Calculated properties

r²SCAN+rVV10 predicts that the etch step COF2(g) → COF (on 1 Al and 1 O) + F (on 1 Al), with the surface's Al-Al, Al-O and Al-O parted (COF2 breaking its C-F bond) on adsorbate-free α-Al2O3(0001) (periodic slab with a lateral area of 1.37 nm²) (remark: charges from the smooth valence density) has a total Bader charge of the atoms that came from the gas (at the transition state) of -0.16 e and a total Bader charge of the atoms that came from the gas (with the products adsorbed) of -0.38 e.

r²SCAN+rVV10 gives the etch step *GeF + HF(g) → *GeF-F + H (on 1 O) (HF splitting its H-F bond) on fluorinated (110) surface of rutile GeO2, with terminal and bridging F at 5.6 and 5.6 nm⁻² respectively (periodic slab with a lateral area of 1.07 nm²) (remark: other bonds change too; sensitive to the slab's thickness; charges from the smooth valence density) a total Bader charge of the atoms that came from the gas (at the transition state) of 0.01 e.